First-principles data

| formula | space group | case | method | remark | result |
|---|---|---|---|---|---|
| Si(110), with one H on each top Si atom | - | etch step (*Si)(*SiH)SiBr2 + Br2(g) → (*Si)SiBr3 + *SiHBr (Br2 breaking the Si-Si chain bond; once the site has reacted with 1 HBr), 1.25 nm² cell | RPBE//r2SCAN+rVV10 | not checked against measurements; a ligand bridges two atoms, which the equation doesn't show | ΔE$_{rxn}$ from isolated reactants to product 0.86 eV |
| interstitial C near the interface of SiO2 on 4H-SiC(11-20) | - | 0.7 Å into the 4H-SiC from interface 2, bonded to 1 C + 3 Si at charge +2, bonded to 1 C + 3 Si at charge -2, Fermi level at the VBM of 4H-SiC, against graphite | r2SCAN meta-GGA | one site in one model; includes a wider rearrangement of the stack; the defect moves or rebonds away from this site; not checked against measurements | defect formation energy in charge state 0 1.52 eV |
| Re at the Cu(111)/TaN(0001) coincidence interface with N-terminated WC-type TaN | - | solute coverage 1 atom per 0.66 nm², 4:3 coincidence cell, 30° rotation, TaN strained -0.6% and -0.6% | DFT (PBEsol) | not checked against measurements; an idealized interface, with no sites tried inside the TaN | E$_{seg}$ at the most favorable segregation site, relative to a substitutional site in bulk Cu (negative if bound) -1.01 eV |
| wurtzite AlN | P6$_{3}$mc | N monovacancy adjacent to Al-site Be, charge +1, spin 1/2, about Cs symmetry, nucleus: Al with 3 N at 1.84 to 1.85 Å, with the most spin, mean of 2 alike | PBEsol on HSE06 geometries | - | quadrupole coupling constant C$_{Q}$(²⁷Al) 20.6 MHz; atomic spin population (Voronoi partitioning) 0.233 electrons |
| reaction RhCl* + H* → Rh* + HCl* on Rh(100) | - | - | r2SCAN+rVV10//rev-vdW-DF2 | the same calculation in rev-vdW-DF2 missed its lab check; freeing the products takes more than this barrier; no saddle, and the path may rise further; a reactant or product has no intact minimum | forward barrier on the proposed reaction coordinate, measured from the reactants adsorbed apart from each other 1.65 eV |
| the reaction SiHCl3* → SiCl3* + H* on Si-terminated C54-TiSi2(111) precovered with 3.9 (Cp) per nm² | - | 1.82 nm² cell | rev-vdW-DF2 | this method missed its lab check on clean surfaces' barriers; the layer has a lower arrangement that the search missed; DFT didn't follow the whole path; the saddle is mainly another motion than the bond's breaking | barrier height from the adsorbed reactant to the transition state 1.76 eV; apparent activation barrier, referenced to the gas-phase reactant 1.38 eV |
| bare Pd(111) | - | ordered monolayer of the carboxylic acid C11H5F17O2 (R-COOH → RCOO* + ½ H2, R = 1H,1H,2H,2H-perfluorodecyl) | BEEF-vdW on rev-vdW-DF2 geometries | this kind of calculation missed its lab check; r2SCAN+rVV10's magnetism here may be an artefact; at one density or more, without spin, though the layer may be magnetic | surface density that minimises the energy per adsorbed molecule (2.54, 3.05 and 3.81 compared) 3.05 molecules/nm² |
| paraguanajuatite (Bi$_{2}$Se$_{3}$) | - | Bi-site Cr | r2SCAN+rVV10 | - | unpaired electron number in the q = 0 state 3; μ_Cr in the PAW sphere at defect charge state q = 0 2.86 μB |
| rock-salt MgO | - | Mg-site Re, most favourable atomic arrangement for each defect charge | r2SCAN meta-GGA | not checked against measurements | relaxation volume of the defect with charge 0 3.6 Å3 |
| gas-phase formation of MoBr$_{3}$Cl and HBr from MoBr$_{4}$ and HCl by protonolysis | - | - | CCSD(T)//ωB97X-D3(BJ) | the same calculation in ωB97M-V missed its lab check on transition metals' reaction enthalpies | ΔH$_{rxn}$ at 298 K 10.7 kJ/mol |
| gas-phase protonolysis of (EtCp)Rh(CO)2 by CH$_{3}$OH, giving Rh(CH$_{3}$O)(CO)$_{2}$ and EtCpH | - | EtCpH: 1-ethylcyclopentadiene | transition-state theory with Eckart tunneling on ωB97M-V//ωB97X-D3(BJ) | this method missed its lab check on rates | log₁₀ of the rate coefficient in cm³ molecule⁻¹ s⁻¹ at 100 °C in the high-pressure limit -33.3; log₁₀ of the rate coefficient in cm³ molecule⁻¹ s⁻¹ at 200 °C in the high-pressure limit -27.9; log₁₀ of the rate coefficient in cm³ molecule⁻¹ s⁻¹ at 300 °C in the high-pressure limit -24.7; log₁₀ of the rate coefficient in cm³ molecule⁻¹ s⁻¹ at 400 °C in the high-pressure limit -23.0 |
| transition state for the protolysis reaction RuCl4 + CH3CH(CH3)OH → Ru(CH3CH(CH3)O)Cl3 + HCl in the gas phase | - | on the singlet surface | ωB97X-D3(BJ) | - | magnitude of the imaginary vibrational frequency 987 cm⁻¹; Σq_Hirshfeld (atoms of reactant 1) -0.17 e |